Calculated properties

reaction Sc(Me-amd)Cp2(g) + 15/8 SiH2Cl2(g) → ScSi(s) + 5/2 CpH(g) + 7/8 SiHCl3(g) + 3/2 HCN(g) + 17/8 H2(g) + 1/4 N2(g) + 9/8 HCl(g), Me-amd: N,N'-dimethylacetamidinate / RPBE//rev-vdW-DF2 (remark: this method missed its lab check, putting depositions too far uphill) / electronic reaction energy 5.55 eV / reaction free energy with each gas at 1 bar (200 °C) 1.40 eV / reaction free energy with each gas at 1 bar (300 °C) 0.66 eV / reaction free energy with each gas at 1 bar (400 °C) -0.08 eV
reaction WO2Cl2(g) + CH3OH(g) → W(s) + CO2(g) + 2 HCl(g) + H2O(g) / optB88-vdW//rev-vdW-DF2 (remark: this method missed its lab check, putting depositions too far uphill) / electronic reaction energy 1.87 eV / reaction free energy with each gas at 1 bar (200 °C) 0.55 eV / reaction free energy with each gas at 1 bar (300 °C) 0.31 eV / reaction free energy with each gas at 1 bar (400 °C) 0.07 eV
reaction Cu(hfac)2(g) + 2 [Al(CH3)2Cl]2(g) + 21/2 H2(g) → CuAl(s) + Al(hfac)(CH3)2(g) + 2 Al(CH3)Cl2(g) + CH3CCH(g) + C2H4(g) + 4 CH4(g) + 2 H2O(g) + 6 HF(g), hfac: hexafluoroacetylacetonate / optB88-vdW//rev-vdW-DF2 (remark: this method missed its lab check, putting depositions too far uphill) / electronic reaction energy -5.26 eV / reaction free energy with each gas at 1 bar (200 °C) -7.43 eV / reaction free energy with each gas at 1 bar (300 °C) -8.15 eV / reaction free energy with each gas at 1 bar (400 °C) -8.83 eV
reaction CoCp(CO)2(g) + 9/2 chd(g) → Co(s) + 9/2 C6H6(g) + 5/2 C2H4(g) + 2 CO(g) + 2 H2(g), chd: 1,3-cyclohexadiene / optB88-vdW//rev-vdW-DF2 (remark: this method missed its lab check, putting depositions too far uphill) / electronic reaction energy 0.47 eV / reaction free energy with each gas at 1 bar (200 °C) -3.69 eV / reaction free energy with each gas at 1 bar (300 °C) -4.43 eV / reaction free energy with each gas at 1 bar (400 °C) -5.16 eV
reaction Ni(iPr-dad)2(g) + 25/2 O2(g) → Ni(s) + 12 CO2(g) + 4 HCN(g) + 13 H2(g) + H2O(g), iPr-dad: 1,4-diisopropyl-1,4-diazabutadiene / rev-vdW-DF2 (remark: this method missed its lab check, putting depositions too far uphill) / electronic reaction energy -39.74 eV / reaction free energy with each gas at 1 bar (200 °C) -52.68 eV / reaction free energy with each gas at 1 bar (300 °C) -54.84 eV / reaction free energy with each gas at 1 bar (400 °C) -57.04 eV
the reaction TaH3Cp2(g) + 2 SiH4(g) → TaSi2(s) + 2 CpH(g) + 9/2 H2(g) / rev-vdW-DF2 (remark: this method missed its lab check, putting depositions too far uphill) / electronic reaction energy -0.67 eV / reaction free energy with each gas at 1 bar (200 °C) -2.81 eV / reaction free energy with each gas at 1 bar (300 °C) -3.24 eV / reaction free energy with each gas at 1 bar (400 °C) -3.67 eV
reaction Ru(C6H6)(chd)(g) + 3 [AlH(CH3)2]2(g) → RuAl6(s) + 2 C6H6(g) + H2(g) + 6 CH3(g) + 6 CH4(g), chd: 1,3-cyclohexadiene / r²SCAN+rVV10//rev-vdW-DF2 (remark: this method missed its lab check, putting depositions too far uphill) / electronic reaction energy 4.31 eV / reaction free energy with each gas at 1 bar (200 °C) -2.59 eV / reaction free energy with each gas at 1 bar (300 °C) -3.93 eV / reaction free energy with each gas at 1 bar (400 °C) -5.25 eV
reaction 32/5 Ti5Si3(s) + TiCpCl3(g) → 24/5 Ti5Si4(s) + 3/2 TiCl2(s) + 5/2 TiH2(s) + 5 TiC(s) / optB88-vdW//rev-vdW-DF2 (remark: this method missed its lab check, putting depositions too far uphill) / electronic reaction energy -10.07 eV / reaction free energy with each gas at 1 bar (200 °C) -8.82 eV / reaction free energy with each gas at 1 bar (300 °C) -8.47 eV / reaction free energy with each gas at 1 bar (400 °C) -8.12 eV
reaction 5 Ti(CH3)2Cp2(g) + 3/2 Si3H8(g) → Ti5Si3(s) + 10 CpH(g) + 5 C2H4(g) + 3 H2(g) + 3/2 SiH4(g) / rev-vdW-DF2 (remark: this method missed its lab check, putting depositions too far uphill) / electronic reaction energy 7.45 eV / reaction free energy with each gas at 1 bar (200 °C) -2.04 eV / reaction free energy with each gas at 1 bar (300 °C) -3.87 eV / reaction free energy with each gas at 1 bar (400 °C) -5.64 eV
reaction 1/4 [Al(CH3)2Cl]2(g) + 1/4 [CuCl]4(g) → Cu(s) + 1/2 AlCl3(g) + CH3(g) / optB88-vdW//rev-vdW-DF2 (remark: this method missed its lab check, putting depositions too far uphill) / electronic reaction energy 1.07 eV / reaction free energy with each gas at 1 bar (200 °C) 0.34 eV / reaction free energy with each gas at 1 bar (300 °C) 0.21 eV / reaction free energy with each gas at 1 bar (400 °C) 0.09 eV
reaction Ni(iPr-amd)2(g) + SiH2Cl2(g) → NiSi(s) + 2 CH3CH(CH3)NCHCH3(g) + 2 CH3CN(g) + C2H2(g) + 2 H2(g) + 2 HCl(g), iPr-amd: N,N'-diisopropylacetamidinate / rev-vdW-DF2 (remark: this method missed its lab check, putting depositions too far uphill) / electronic reaction energy 5.75 eV / reaction free energy with each gas at 1 bar (200 °C) -0.30 eV / reaction free energy with each gas at 1 bar (300 °C) -1.37 eV / reaction free energy with each gas at 1 bar (400 °C) -2.45 eV
reaction 5 MoH2Cp2(g) + 3 SiH4(g) → Mo5Si3(s) + 10 CpH(g) + 6 H2(g) / r²SCAN+rVV10//rev-vdW-DF2 (remark: this method missed its lab check, putting depositions too far uphill) / electronic reaction energy -2.08 eV / reaction free energy with each gas at 1 bar (200 °C) -7.61 eV / reaction free energy with each gas at 1 bar (300 °C) -8.80 eV / reaction free energy with each gas at 1 bar (400 °C) -9.97 eV
reaction HfF4(g) + 4 SiH4(g) → HfSi2(s) + 2 SiF2(g) + 8 H2(g) / RPBE//rev-vdW-DF2 (remark: this method missed its lab check, putting depositions too far uphill) / electronic reaction energy 3.09 eV / reaction free energy with each gas at 1 bar (200 °C) 0.10 eV / reaction free energy with each gas at 1 bar (300 °C) -0.46 eV / reaction free energy with each gas at 1 bar (400 °C) -1.04 eV
conversion of TiI4(g) + 3 SiH3CH3(g) into TiSi2(s) + SiI4(g) + 3 H2(g) + 3 CH4(g) / RPBE//rev-vdW-DF2 (remark: this method missed its lab check, putting depositions too far uphill) / electronic reaction energy -0.49 eV / reaction free energy with each gas at 1 bar (200 °C) -1.69 eV / reaction free energy with each gas at 1 bar (300 °C) -1.94 eV / reaction free energy with each gas at 1 bar (400 °C) -2.20 eV
reaction Cu(P(CH3)3)(acac)(g) + 3 Al(C2H5)3(g) → CuAl2(s) + Al(C2H5)2(acac)(g) + P(CH3)3(g) + 7/2 C2H4(g) + 7/2 C2H6(g), acac: acetylacetonate / RPBE//rev-vdW-DF2 (remark: this method missed its lab check, putting depositions too far uphill) / electronic reaction energy -2.64 eV / reaction free energy with each gas at 1 bar (200 °C) -5.57 eV / reaction free energy with each gas at 1 bar (300 °C) -6.14 eV / reaction free energy with each gas at 1 bar (400 °C) -6.69 eV
reaction 5 TaCl5(g) + 7/2 H2(g) + 6 NH3(g) → Ta5N6(s) + 25 HCl(g) / optB88-vdW//rev-vdW-DF2 (remark: this method missed its lab check, putting depositions too far uphill) / electronic reaction energy 11.93 eV / reaction free energy with each gas at 1 bar (200 °C) 4.16 eV / reaction free energy with each gas at 1 bar (300 °C) 2.91 eV / reaction free energy with each gas at 1 bar (400 °C) 1.65 eV
reaction Mo((CH3)3CN)2(N(CH3)2)2(g) + 12 O2(g) → Mo(s) + 12 CO2(g) + 15 H2(g) + 2 N2(g) / optB88-vdW//rev-vdW-DF2 (remark: this method missed its lab check, putting depositions too far uphill) / electronic reaction energy -41.81 eV / reaction free energy with each gas at 1 bar (200 °C) -53.62 eV / reaction free energy with each gas at 1 bar (300 °C) -55.52 eV / reaction free energy with each gas at 1 bar (400 °C) -57.46 eV
overall MoSi2(s) deposition reaction from MoO2Cl2(g), Si2Cl6(g) and 6 H2(g), releasing 8 HCl(g) and 2 H2O(g) / RPBE//rev-vdW-DF2 (remark: this method missed its lab check, putting depositions too far uphill) / electronic reaction energy 3.36 eV / reaction free energy with each gas at 1 bar (200 °C) 2.17 eV / reaction free energy with each gas at 1 bar (300 °C) 1.85 eV / reaction free energy with each gas at 1 bar (400 °C) 1.54 eV
reaction RuCp2(g) + chd(g) → Ru(s) + C6H6(g) + 2 CpH(g), chd: 1,3-cyclohexadiene / RPBE//rev-vdW-DF2 (remark: this method missed its lab check, putting depositions too far uphill) / electronic reaction energy -0.23 eV
reaction Ir(MeCp)(cod)(g) + 51/10 N2H4(g) → Ir(s) + 51/5 HCN(g) + 7 H2(g) + 19/5 CH4(g), cod: 1,5-cyclooctadiene / optB88-vdW//rev-vdW-DF2 (remark: this method missed its lab check, putting depositions too far uphill) / electronic reaction energy 7.21 eV / reaction free energy with each gas at 1 bar (200 °C) -5.99 eV / reaction free energy with each gas at 1 bar (300 °C) -8.20 eV / reaction free energy with each gas at 1 bar (400 °C) -10.43 eV
reaction Ru(dmbd)(CO)3(g) + Al(CH3)3(g) → RuAl(s) + 9/4 CHCCCH(g) + 3 CO(g) + 29/4 H2(g), dmbd: 2,3-dimethylbutadiene / RPBE//rev-vdW-DF2 (remark: this method missed its lab check, putting depositions too far uphill) / electronic reaction energy 12.87 eV / reaction free energy with each gas at 1 bar (200 °C) 4.62 eV / reaction free energy with each gas at 1 bar (300 °C) 3.25 eV / reaction free energy with each gas at 1 bar (400 °C) 1.86 eV
the reaction 5/3 Ni2Al3(s) + NiCl2(g) → 2/3 AlCl3(s) + 13/3 NiAl(s) / RPBE//rev-vdW-DF2 (remark: this method missed its lab check, putting depositions too far uphill) / electronic reaction energy -3.49 eV / reaction free energy with each gas at 1 bar (200 °C) -2.56 eV / reaction free energy with each gas at 1 bar (300 °C) -2.38 eV / reaction free energy with each gas at 1 bar (400 °C) -2.20 eV
reaction TaBr5(g) + 4/3 (CH3)2NNH2(g) → TaN(s) + CH3NCH2(g) + 2/3 HCN(g) + 5 HBr(g) / r²SCAN+rVV10//rev-vdW-DF2 (remark: this method missed its lab check, putting depositions too far uphill) / electronic reaction energy 3.17 eV / reaction free energy with each gas at 1 bar (200 °C) -0.39 eV / reaction free energy with each gas at 1 bar (300 °C) -0.99 eV / reaction free energy with each gas at 1 bar (400 °C) -1.58 eV
reaction ZrCpCl3(g) + 2 [AlCl3]2(g) + 13/2 H2(g) → ZrAl3(s) + AlCl3(g) + CpH(g) + 12 HCl(g) / RPBE//rev-vdW-DF2 (remark: this method missed its lab check, putting depositions too far uphill) / electronic reaction energy 13.86 eV / reaction free energy with each gas at 1 bar (200 °C) 10.62 eV / reaction free energy with each gas at 1 bar (300 °C) 9.95 eV / reaction free energy with each gas at 1 bar (400 °C) 9.30 eV
reaction Co(acac)3(g) + 3/2 SiH3Cl(g) → CoSi(s) + 21/8 CH3CHCHC(CH3)O(g) + 1/2 SiHCl3(g) + 3/2 CO2(g) + 3/8 CO(g) + 2 H2(g), acac: acetylacetonate / RPBE//rev-vdW-DF2 (remark: this method missed its lab check, putting depositions too far uphill) / electronic reaction energy -0.60 eV / reaction free energy with each gas at 1 bar (200 °C) -4.26 eV / reaction free energy with each gas at 1 bar (300 °C) -4.95 eV / reaction free energy with each gas at 1 bar (400 °C) -5.65 eV
reaction 2 Ni(CH2CHCH2)Cp(g) + 31 Al(CH3)2Cl(g) → Ni2Al3(s) + 25/2 AlCp(g) + 31/2 Al(CH3)Cl2(g) + 97/2 H2(g) / r²SCAN+rVV10//rev-vdW-DF2 (remark: this method missed its lab check, putting depositions too far uphill) / electronic reaction energy 40.88 eV / reaction free energy with each gas at 1 bar (200 °C) 14.65 eV / reaction free energy with each gas at 1 bar (300 °C) 10.81 eV / reaction free energy with each gas at 1 bar (400 °C) 6.88 eV
reaction Cu(s) + HI(g) → CuI(s) + 1/2 H2(g) / RPBE//rev-vdW-DF2 (remark: not checked against measurements) / electronic reaction energy -0.27 eV / reaction free energy with each gas at 1 bar (200 °C) 0.12 eV / reaction free energy with each gas at 1 bar (300 °C) 0.19 eV / reaction free energy with each gas at 1 bar (400 °C) 0.26 eV
the reaction HfF4(g) + 3 SiCl4(g) + 6 H2(g) → HfSi(s) + 2 SiF2(g) + 12 HCl(g) / RPBE//rev-vdW-DF2 (remark: this method missed its lab check, putting depositions too far uphill) / electronic reaction energy 11.36 eV / reaction free energy with each gas at 1 bar (200 °C) 8.07 eV / reaction free energy with each gas at 1 bar (300 °C) 7.39 eV / reaction free energy with each gas at 1 bar (400 °C) 6.73 eV
reaction Ti(N(CH3)2)3Cp(g) + 11 AlH(CH3)2(g) → TiAl(s) + 10 Al(CH3)3(g) + 3 HCN(g) + 7/2 H2(g) / RPBE//rev-vdW-DF2 (remark: this method missed its lab check, putting depositions too far uphill) / electronic reaction energy -1.95 eV / reaction free energy with each gas at 1 bar (200 °C) -5.29 eV / reaction free energy with each gas at 1 bar (300 °C) -5.98 eV / reaction free energy with each gas at 1 bar (400 °C) -6.65 eV
reaction Rh(hfac)(CO)2(g) + 9/4 N2H4(g) → Rh(s) + CO2(g) + 4 HCN(g) + 2 CO(g) + 1/4 N2(g) + 6 HF(g), hfac: hexafluoroacetylacetonate / rev-vdW-DF2 (remark: this method missed its lab check, putting depositions too far uphill) / electronic reaction energy 2.39 eV / reaction free energy with each gas at 1 bar (200 °C) -5.71 eV / reaction free energy with each gas at 1 bar (300 °C) -7.22 eV / reaction free energy with each gas at 1 bar (400 °C) -8.73 eV
reaction 1/2 ZrSi2(s) + SiH2I2(g) → 2 Si(s) + 1/2 ZrI4(g) + H2(g) / RPBE//rev-vdW-DF2 (remark: this method missed its lab check, putting depositions too far uphill) / electronic reaction energy -0.36 eV / reaction free energy with each gas at 1 bar (200 °C) -0.57 eV / reaction free energy with each gas at 1 bar (300 °C) -0.61 eV / reaction free energy with each gas at 1 bar (400 °C) -0.65 eV
reaction IrCp(CO)2(g) + 15/7 AlH(CH3)2(g) → IrAl(s) + 8/7 AlCp(g) + 2 CO(g) + 25/7 CH4(g) / optB88-vdW//rev-vdW-DF2 (remark: this method missed its lab check, putting depositions too far uphill) / electronic reaction energy -2.68 eV / reaction free energy with each gas at 1 bar (200 °C) -4.18 eV / reaction free energy with each gas at 1 bar (300 °C) -4.51 eV / reaction free energy with each gas at 1 bar (400 °C) -4.83 eV